At the DFT-HSE06 level, Cs4Ca2Cl4IBr3 [Amm2] (+0.5% uniaxial strain along [010]) shows a lattice constant a of 7.704 Å, a b-axis length of 7.759 Å, a cell length c of 18.55 Å, a ρ$_{calc}$ of 3.355 g/cm³, a mean distance to the closest neighbouring atom of 3.080 Å and a shortest Cl–X distance (X in the first shell) of 2.730 Å.
According to DFT-PBEsol, AsBiCa$_2$OSr$_2$ [#107] ((110)-plane biaxial strain: +3%, cell clamped out of plane) (remark: doubtful) has an imaginary refractive index (589 nm) of 0.924.
At the DFT-r2SCAN level, AgIn$_2$LiTe$_4$ [#39] shows an orientationally averaged effective hole mass (harmonic average) of 0.466 m_0.
According to DFT-PBEsol, Co$_2$Fe$_3$Ni$_2$ [#160] has a mean atomic volume of 10.4 A^3/atom.
At the DFT-PBEsol level, BiFeO$_4$ [#88] shows a formation energy from the elements of -1.10 eV/atom.
According to DFT-PBEsol, Ni$_6$PdPtSi$_4$ [#6] has a formation energy from the elements of -0.61 eV/atom.
At the DD-r2SCANH level, C$_{14}$H$_{16}$Cl$_2$N$_2$O$_6$ [#2] (+1.2% (100) biaxial strain) shows a theoretical minimum direct band gap of 4.168 eV.
According to DD-PBE0, C$_{10}$H$_6$I$_6$N$_2$O$_2$ [#2] has a theoretical minimum direct band gap of 2.950 eV.